| formula | space group | system | theory | surface energy [J/m2] |
|---|---|---|---|---|
| SnGeS3 | C2/m | (111) surface | r2SCAN+rVV10 | 0.14 |
| L12 Ni3Cu | - | (100) facet | r2SCAN | 2.32 |
| Na2MgIn7 | P-4m2 | (101) facet | r2SCAN | 0.51 |
| InSnTe | R-3m | (0001) facet | r2SCAN | 0.03 |